According to r²SCAN+rVV10, aminated monoclinic HfO2(001), with 3.8 bridging NH2 and 3.8 bridging OH per nm², after adsorbing 3.8 HF per nm² (1.05 nm² cell) (remark: a rebuilt layer, which a real surface needn't reach; from a provisional projection; the starting surface has a lower form) has a F-Hf ICOHP (avg.), added F attached to 2 Hf of -3.47 eV and a mean ICOBI per F–Hf bond, added F with 2 Hf neighbours of 0.35.